DFT results

r²SCAN gives VRh6Ir2 (space group C2/m, #12) a n(V 3d) per atom summed over filled states of 3.8, a V 3d-band center vs. EF (occupied states) of -2.48 eV, a n(Rh 4d) per atom summed over filled states of 8.2, a Rh 4d-band center vs. EF (occupied states) of -3.18 eV, a n(Ir 5d) per atom summed over filled states of 7.8 and an Ir 5d-band center vs. EF (occupied states) of -3.71 eV. r²SCAN gives CaCo2B2 (space group Fddd, #70) a n(Co 3d) per atom summed over filled states of 7.9, a Co 3d-band center vs. EF (occupied states) of -2.23 eV, a n(B 2p) per atom summed over filled states of 2.7 and a B 2p-band center vs. EF (occupied states) of -3.34 eV. r²SCAN gives MnCu7Al4 (space group P-1) a n(Mn 3d) per atom summed over filled states of 5.7, a Mn 3d-band center vs. EF (occupied states) of -3.05 eV, a n(Cu 3d) per atom summed over filled states of 9.7, a Cu 3d-band center vs. EF (occupied states) of -3.72 eV, a n(Al 3p) per atom summed over filled states of 2.7 and an Al 3p-band center vs. EF (occupied states) of -4.27 eV. r2SCAN+U predicts that CuVO3F (space group P-1, #2) has a n(Cu 3d) per atom summed over filled states of 9.1, an occupied Cu 3d band center relative to the valence band maximum of -3.04 eV, a n(V 3d) per atom summed over filled states of 2.8, an occupied V 3d band center relative to the valence band maximum of -3.46 eV, a n(O 2p) per atom summed over filled states of 4.8 and an occupied O 2p band center relative to the valence band maximum of -2.62 eV. r²SCAN gives Cr2Ni9Zn (space group P4/mmm, #123) a n(Cr 3d) per atom summed over filled states of 5.1, a Cr 3d-band center vs. EF (occupied states) of -2.51 eV, a n(Ni 3d) per atom summed over filled states of 8.8, a Ni 3d-band center vs. EF (occupied states) of -2.11 eV, a n(Zn 3d) per atom summed over filled states of 10 and a Zn 3d-band center vs. EF (occupied states) of -7.32 eV. r²SCAN gives ScHf3Fe8 (space group R3m, #160) a n(Sc 3d) per atom summed over filled states of 2.0, a Sc 3d-band center vs. EF (occupied states) of -1.87 eV, a n(Hf 5d) per atom summed over filled states of 3.2, a Hf 5d-band center vs. EF (occupied states) of -2.34 eV, a n(Fe 3d) per atom summed over filled states of 6.8 and a Fe 3d-band center vs. EF (occupied states) of -2.45 eV. r2SCAN+U gives Tl2NiInF6 (space group Fm-3m) a n(Tl 6s) per atom summed over filled states of 1.8, an occupied Tl 6s band center relative to the valence band maximum of -5.38 eV, a n(Tl 6p) per atom summed over filled states of 0.5, an occupied Tl 6p band center relative to the valence band maximum of -5.91 eV, a n(Ni 3d) per atom summed over filled states of 8.2 and an occupied Ni 3d band center relative to the valence band maximum of -4.62 eV. r2SCAN+U predicts that MnRh2O4 (space group Fd-3m, #227) has a n(Mn 3d) per atom summed over filled states of 5.2, an occupied Mn 3d band center relative to the valence band maximum of -3.21 eV, a n(Rh 4d) per atom summed over filled states of 7.3, an occupied Rh 4d band center relative to the valence band maximum of -2.25 eV, a n(O 2p) per atom summed over filled states of 5.0 and an occupied O 2p band center relative to the valence band maximum of -4.82 eV. r²SCAN predicts that CeAgPb (space group P6_3mc, #186) has a n(Ce 5d) per atom summed over filled states of 2.1, a Ce 5d-band center vs. EF (occupied states) of -2.18 eV, a n(Ce 4f) per atom summed over filled states of 1.2, a Ce 4f-band center vs. EF (occupied states) of -0.67 eV, a n(Ag 4d) per atom summed over filled states of 9.7 and an Ag 4d-band center vs. EF (occupied states) of -5.14 eV. r2SCAN+rVV10 predicts that CsKSnS3 (space group C2/m, #12) has a n(Sn 5p) per atom summed over filled states of 2.0, a n(S 3p) per atom summed over filled states of 4.9 and an occupied S 3p band center relative to the valence band maximum of -1.22 eV. r2SCAN+rVV10 gives K2Nb3Br9 (space group C2/m, #12) a n(K 3p) per atom summed over filled states of 6.0, an occupied K 3p band center relative to the valence band maximum of -13.64 eV, a n(Nb 4d) per atom summed over filled states of 4.0, an occupied Nb 4d band center relative to the valence band maximum of -2.78 eV, a n(Br 4p) per atom summed over filled states of 5.4 and an occupied Br 4p band center relative to the valence band maximum of -3.50 eV. r²SCAN gives TbHoZn2As2O2 (space group P4mm, #99) a n(As 4s) per atom summed over filled states of 1.7, an occupied As 4s band center relative to the valence band maximum of -10.89 eV, a n(As 4p) per atom summed over filled states of 4.5, an occupied As 4p band center relative to the valence band maximum of -2.77 eV, a n(O 2p) per atom summed over filled states of 4.9 and an occupied O 2p band center relative to the valence band maximum of -4.42 eV. r²SCAN gives NpPu2N3 (space group Immm, #71) a n(Np 6d) per atom summed over filled states of 1.8, a Np 6d-band center vs. EF (occupied states) of -3.10 eV, a n(Np 5f) per atom summed over filled states of 3.8, a Np 5f-band center vs. EF (occupied states) of -1.22 eV, a n(Pu 6d) per atom summed over filled states of 1.7 and a Pu 6d-band center vs. EF (occupied states) of -2.92 eV. r²SCAN gives TlCuTiSe3 (space group P21/m) a n(Tl 6s) per atom summed over filled states of 1.9, an occupied Tl 6s band center relative to the valence band maximum of -5.19 eV, a n(Tl 6p) per atom summed over filled states of 0.9, a n(Cu 3d) per atom summed over filled states of 9.7, an occupied Cu 3d band center relative to the valence band maximum of -2.69 eV and a n(Ti 3d) per atom summed over filled states of 2.7. r²SCAN gives AgVS2 (space group P6_3/mmc, #194) a n(Ag 4d) per atom summed over filled states of 9.8, an Ag 4d-band center vs. EF (occupied states) of -4.77 eV, a n(V 3d) per atom summed over filled states of 3.9, a V 3d-band center vs. EF (occupied states) of -2.40 eV, a n(S 3p) per atom summed over filled states of 4.6 and a S 3p-band center vs. EF (occupied states) of -4.19 eV. r²SCAN predicts that Na2C2 (space group Immm, #71) has a n(C 2p) per atom summed over filled states of 3.3 and an occupied C 2p band center relative to the valence band maximum of -1.40 eV. r2SCAN+U gives Mn2O(PO4) (space group C2/c, #15) a n(Mn 3d) per atom summed over filled states of 5.0, an occupied Mn 3d band center relative to the valence band maximum of -3.35 eV, a n(P 3p) per atom summed over filled states of 1.0, an occupied P 3p band center relative to the valence band maximum of -6.67 eV, a n(O 2p) per atom summed over filled states of 5.1 and an occupied O 2p band center relative to the valence band maximum of -4.33 eV. r²SCAN predicts that Rb2Pd(IO3)6 (space group R-3, #148) has a n(O 2p) per atom summed over filled states of 4.9 and an occupied O 2p band center relative to the valence band maximum of -2.22 eV. r²SCAN predicts that Y2Ag3SnS6 (space group C2/m) has a n(Ag 4d) per atom summed over filled states of 9.8, an Ag 4d-band center vs. EF (occupied states) of -3.62 eV, a n(Y 4d) per atom summed over filled states of 1.8, a n(Sn 5s) per atom summed over filled states of 1.6, a Sn 5s-band center vs. EF (occupied states) of -6.25 eV and a n(Sn 5p) per atom summed over filled states of 1.8. r2SCAN+rVV10 predicts that Ba2TiAs3 (space group Cmcm, #63) has a n(As 4p) per atom summed over filled states of 4.3 and an As 4p-band center vs. EF (occupied states) of -2.39 eV. r2SCAN+U gives Mg2CrF6 (space group P4_2/mnm, #136) a n(Cr 3d) per atom summed over filled states of 4.3, an occupied Cr 3d band center relative to the valence band maximum of -1.92 eV, a n(F 2p) per atom summed over filled states of 5.8 and an occupied F 2p band center relative to the valence band maximum of -6.57 eV. r²SCAN predicts that Y2Au2GeSi (space group P3m1, #156) has a n(Ge 4p) per atom summed over filled states of 3.3, a Ge 4p-band center vs. EF (occupied states) of -3.32 eV, a n(Si 3p) per atom summed over filled states of 3.3 and a Si 3p-band center vs. EF (occupied states) of -3.37 eV. r²SCAN predicts that Y2CuGa (space group P2_1/m, #11) has a n(Y 4d) per atom summed over filled states of 2.0, an Y 4d-band center vs. EF (occupied states) of -1.70 eV, a n(Cu 3d) per atom summed over filled states of 9.7, a Cu 3d-band center vs. EF (occupied states) of -3.20 eV, a n(Ga 4s) per atom summed over filled states of 1.2 and a Ga 4s-band center vs. EF (occupied states) of -6.22 eV. r²SCAN gives Hf4Ti2Al3N3 (space group C2/c, #15) a n(N 2p) per atom summed over filled states of 4.0 and a N 2p-band center vs. EF (occupied states) of -5.66 eV. r²SCAN predicts that Nb2CoPd (space group P4/mmm) has a n(Nb 4d) per atom summed over filled states of 4.3, a Nb 4d-band center vs. EF (occupied states) of -2.33 eV, a n(Co 3d) per atom summed over filled states of 7.7, a Co 3d-band center vs. EF (occupied states) of -2.55 eV, a n(Pd 4d) per atom summed over filled states of 9.2 and a Pd 4d-band center vs. EF (occupied states) of -3.58 eV. r2SCAN+U gives Ba2Sr6MnTi7O24 (space group Cmm2, #35) a n(Ba 5p) per atom summed over filled states of 5.9, an occupied Ba 5p band center relative to the valence band maximum of -10.04 eV, a n(Mn 3d) per atom summed over filled states of 4.8, an occupied Mn 3d band center relative to the valence band maximum of -4.09 eV, a n(Ti 3d) per atom summed over filled states of 1.9 and an occupied Ti 3d band center relative to the valence band maximum of -3.30 eV. r²SCAN predicts that Ti3Ni4Ga (space group P4/mmm, #123) has a n(Ga 4p) per atom summed over filled states of 2.8 and a Ga 4p-band center vs. EF (occupied states) of -3.72 eV. r²SCAN gives LaCrSi (space group Pnma, #62) a n(Si 3p) per atom summed over filled states of 3.2 and an occupied Si 3p band center relative to the valence band maximum of -2.18 eV. r2SCAN+rVV10 predicts that SnVTe4 (space group C2/m) has a n(Sn 5s) per atom summed over filled states of 1.5, a Sn 5s-band center vs. EF (occupied states) of -7.28 eV, a n(Sn 5p) per atom summed over filled states of 2.2, a n(V 3d) per atom summed over filled states of 3.8, a V 3d-band center vs. EF (occupied states) of -1.45 eV and a n(Te 5s) per atom summed over filled states of 1.8. r²SCAN predicts that Hf5CuSb3 (space group P63/mcm) has a n(Hf 5d) per atom summed over filled states of 3.3, a Hf 5d-band center vs. EF (occupied states) of -2.35 eV, a n(Cu 3d) per atom summed over filled states of 9.6, a Cu 3d-band center vs. EF (occupied states) of -3.57 eV, a n(Sb 5s) per atom summed over filled states of 1.4 and a Sb 5s-band center vs. EF (occupied states) of -10.70 eV. r²SCAN gives SrSbS3 (space group Pnma, #62) a n(Sb 5s) per atom summed over filled states of 1.7, a Sb 5s-band center vs. EF (occupied states) of -9.32 eV, a n(Sb 5p) per atom summed over filled states of 2.4, a n(S 3p) per atom summed over filled states of 4.8 and a S 3p-band center vs. EF (occupied states) of -2.99 eV. r²SCAN gives NbWMo2 (space group Immm, #71) a n(Nb 4d) per atom summed over filled states of 4.2, a Nb 4d-band center vs. EF (occupied states) of -2.50 eV, a n(W 5d) per atom summed over filled states of 4.9, a W 5d-band center vs. EF (occupied states) of -2.59 eV, a n(Mo 4d) per atom summed over filled states of 5.2 and a Mo 4d-band center vs. EF (occupied states) of -2.60 eV.